Calculated properties

r2SCAN meta-GGA predicts that the V_{Hf}[0] defect (next to 6 N) in cubic CHf4N3 (space group Pm-3m, no. 221) (32-atom simulation cell, with respect to the elemental phases) (remark: doubtful: it includes the strain energy of another functional's geometry) has a formation energy of 2.26 eV.

DFT-LDA predicts that the Zn_{Hg}[0] defect in rhombohedral ordered Hg0.5Zn0.5S (space group R3m, no. 160) (28-atom simulation cell, with respect to the elemental phases) (remark: doubtful: it includes the strain energy of another functional's geometry) has a formation energy of -0.91 eV.

PBEsol+D3 gives the V_{Mg}[0] defect in CdI2-type Br2Mg (space group P-3m1, no. 164) (-0.5% biaxial (0001) strain, 27-atom supercell, Br-rich conditions) (remark: doubtful: it includes the strain energy of another functional's geometry) a formation energy of 0.71 eV.

DFT (PBEsol) gives a neutral Sr vacancy in SrGe2 (space group P-3m1) (27-atom cell, Ge-rich) a formation energy of 1.18 eV.